monoclinic Pt6Cu3AlIn2 in C2/m was studied in r2SCAN, where its Debye temperature from elastic constants equals 287.2 K. Within PBEsol, hexagonal ThBi in P6_3/mmc is found to have a Debye temperature from elastic constants of 159.6 K. tetragonal K5AgO2Po in P4/mmm was studied in WC, where its Debye temperature from elastic constants equals 198.9 K. hawleyite (CdS) was studied in PBEsol, where its Debye temperature from elastic constants equals 220.2 K, its C11 equals 98.55 GPa, its C12 equals 47.01 GPa, its C13 equals 64.67 GPa, its C33 equals 83.08 GPa and its C44 equals 26.92 GPa. Measurements on CdS (P63mc) find a Debye temperature of 215 K (from elastic constants, low-temperature limit, T = 0).